DFT results

a-InGaO (In:Ga = 1:1), In atom (bonded to 4 O at 2.03 to 2.20 Å), quenched, defect-free, sample ID 6 by LAK on r2SCAN geometries (remark: such values missed their lab check, which had only other elements; a learned potential made the glass; the sign means little, as η is near 1) -> ¹¹⁵In quadrupole coupling C_Q (eQV_zz/h) 198 MHz
NH3* dissociation to NH2* and H* on the Ir(211) surface with 1.6 preadsorbed EtCp ligands per nm², supercell area of 1.82 nm² by harmonic transition-state theory on optB88-vdW//rev-vdW-DF2 (remark: the same calculation in rev-vdW-DF2 missed its lab check on clean surfaces' barriers) -> log₁₀ of the forward rate constant k_f (s⁻¹) at 200 °C 5.3, log₁₀ of the forward rate constant k_f (s⁻¹) at 300 °C 6.7, log₁₀ of the forward rate constant k_f (s⁻¹) at 400 °C 7.6, log10 k_b (s⁻¹ per site, unit coverages) at 300 °C 0.1
gas-phase dissociative ionization e⁻ + CoCp(C2Me2)(CO) → CoCp(C2Me2)⁺ + CO + 2 e⁻, C2Me2: 2-butyne by ωB97M-V//ωB97X-D3(BJ) (remark: not checked against measurements; the double hybrid and the other functionals disagree) -> minimum energy thermochemically required for the reaction at 0 K 7.07 eV
vitreous GeSe, reaction Ge-Ge + NH3 → Ge-NH2 + H-Ge of one molecule with one Ge-Ge bond, at one 2.5 Å bond picked for a low transition state and for a low product, with the attacked Ge bonded to 3 Se and 1 Ge, and the leaving Ge to 4 Ge at angles of 82°, 107° and 112° to the bond by PBE0-D3(BJ) on r2SCAN+rVV10 geometries (remark: barely checked against measurements; a learned potential made the glass; probably about 0.2 eV too low, to judge by coupled cluster on molecules) -> relative TS energy ΔE_TS (w.r.t. the gas-phase reactant and guest-free glass) 1.05 eV, activation energy relative to the molecule's lowest-energy state next to the bond 1.13 eV
nitrided SiO2 layer on (11-20)-oriented 4H-SiC, Si atom (bonded to 1 H at 1.48 Å, 1 N at 1.81 Å and 2 C at 1.82 to 1.92 Å; 5.7 Å from the defect's centre; 0.7 Å into the 4H-SiC from the interface) at interstitial H (charge -1; 2.4 Å into the amorphous SiO2 from the interface) in a stack by HSE06 ΔSCF (remark: atoms' shifts narrowly missed their lab check; one small model of the interface; the frozen core made Si's shifts 12% too large in test molecules) -> Si 2p binding energy minus its average over interior sites of the 4H-SiC without the defect -0.54 eV
the gas-phase protolysis AlH(CH3O)(CH3) + CH3OH → AlH(CH3O)2 + CH4 by r2SCAN-D4//ωB97X-D3(BJ) (remark: the same calculation in ωB97M-V missed its lab check on activation energies) -> enthalpy of the singlet transition state relative to the separated reactants at 298 K -32.3 kJ mol⁻¹
single-layer WSe2 with an amorphous HfO2 overlayer, Hf atom (bonded to 6 O at 1.97 to 2.29 Å; 3.3 Å from the defect's centre; 3.2 Å into the amorphous HfO2 from the interface) at an O vacancy with added F (charge +1; 0.5 Å into the amorphous HfO2 from the interface) in a stack by HSE06 on HSE06+D3(BJ) geometries (remark: one small model of the interface; includes a wider rearrangement of the stack; atoms move off their sites) -> ground-state intrinsic atomic orbital (IAO) charge on the hafnium atom 1.52 e
ordered Hf0.5Zr0.5O2 (Pc), (Sc_Hf + V_O) complex, O site, 2 Hf + 2 Zr neighbours at a mean 2.19 Å, net moment 1 μB at charge 0 and 0 μB at charge -1, metastable form at charge 0 by HSE06 + one-dimensional multiphonon theory (remark: such values missed their lab check badly, and real capture can be far faster) -> direct nonradiative multiphonon electron capture cross section at T = 300 K, initial charge state 0 3.6e-17 cm², direct nonradiative multiphonon electron capture cross section at T = 150 K, initial charge state 0 2.7e-17 cm², direct nonradiative multiphonon electron capture cross section at T = 450 K, initial charge state 0 5.2e-17 cm², direct multiphonon electron capture coefficient at 300 K for the defect in charge state 0 3.1e-10 cm³/s, E_σ for electron capture near 300 K, initial charge state q = 0 0.02 eV
AlSb (F-43m), Be_Al substitutional defect at a 30° Shockley partial with Al core, Burgers vector 1/6⟨112⟩, line along ⟨110⟩, glide plane (111), core structure: glide set, with its core atoms paired along the line, one defect per 17.5 Å of line by dielectric-dependent r2SCAN hybrid on r2SCAN geometries (remark: the same calculation in r2SCAN missed its lab check in Si; only the best place tried, as it's hardly bound or is repelled; includes the potential of a charged line, which depends on the cell) -> E_b to the dislocation (q = -1, E_b > 0 attractive) -0.11 eV
reaction Ru(Me-amd)2(CO)2* → Ru(CH3NC(CH3)NCH2)(Me-amd)(CO)2* + H* on Ru(10-15) precovered with 5.9 CH3 per nm², 1.69 nm² cell, Me-amd: N,N'-dimethylacetamidinate by rev-vdW-DF2 (remark: this method missed its lab check on clean surfaces' barriers; the layer rearranges into a higher form than its reference, and a lower one may exist; the search may have missed a lower arrangement of the layer) -> E_TS − E_IS, with the adsorbed reactant as initial state 1.10 eV, apparent activation barrier, referenced to the gas-phase reactant -0.92 eV, change in apparent activation energy relative to the clean surface, both measured from the gas phase 4.02 eV
decomposition of Si3H8* to SiH3SiH2SiH2* + H* over silicon-terminated NiSi2(111) with preadsorbed nickel (15.6 atoms/nm²), supercell area of 1.15 nm² by rev-vdW-DF2 (remark: not checked against measurements; an adsorbate has partly split; it may split as it lands; an adsorbed state may be short-lived) -> surface reaction energy ΔE, each adsorbate in its own cell -0.54 eV
wurtzite AlN (P6_3mc), (Ge_Al + S_N) complex, in the q = -2 charge state by r²SCAN -> Bader charge on a single N atom at 3.2 Å from the defect centre -2.42 e, Bader charge on a single Al atom at 3.3 Å from the defect centre 2.40 e, average Bader charge of 2 Al atoms 3.4 Å from the defect center 2.41 e, average Bader charge of 2 Al atoms 3.5 Å from the defect center 2.41 e, Bader charge on a single Al atom at 3.6 Å from the defect centre 2.41 e, Bader charge on a single N atom at 3.7 Å from the defect centre -2.42 e
polar orthorhombic (Pca21) HfO2 with Y on 12.5% of the cation sites and Mo on 6.25% of the cation sites, fully relaxed, one Hf26Y4Mo2O64 special quasirandom structure (SQS), single-domain, x_1 along the long axis and x_3 along P, with P referenced to fluorite by HSE (remark: not checked against measurements) -> elastic constant C11 271 GPa, elastic constant C22 364 GPa, elastic constant C33 368 GPa, elastic constant C23 115 GPa, elastic constant C13 73 GPa, elastic constant C12 103 GPa
aqueous conversion of [VOF(OH)2(H2O)]⁻ (distorted trigonal bipyramidal, doublet) to [VOF(OH)2]⁻ (tetrahedral, doublet), reaction balanced with liquid water by PBE0-D3(BJ)/SMD//B3LYP-D4 with no outer waters (remark: not checked against measurements) -> standard Gibbs energy difference (products − reactants) at 25 °C 10.4 kJ mol⁻¹
amorphous In-Ga oxide (In:Ga = 1:5), O atom (bonded to 3 Ga; 2.62 Å from the defect) at interstitial H (charge -1; as a hydroxyl; nearest metals Ga at 2.3 Å, Ga at 2.5 Å, Ga at 2.6 Å, Ga at 2.7 Å and Ga at 2.7 Å) by LAK on r2SCAN geometries (remark: such values missed their lab check; a learned potential made the glass; metals trap two of the electrons, and in HSE06 such forms are almost never as stable as charge +1; includes a lasting rearrangement of the glass) -> ¹⁷O quadrupolar coupling constant C_Q 7.00 MHz
wurtzite GaN (P6_3mc), Ir_Ga, charge 0, spin 1, about Cs symmetry, nucleus: N with 3 Ga at 1.92 to 1.93 Å and 1 Ir at 2.13 Å, 2.13 Å from the atom with the most spin by r2SCAN on HSE06 geometries (remark: in a test radical the isotropic part was over 25% off the all-electron value) -> ¹⁴N isotropic hyperfine coupling constant 20.6 MHz, ¹⁴N dipolar HFCC A_dip (A∥ = A_iso + 2A_dip) 3.45 MHz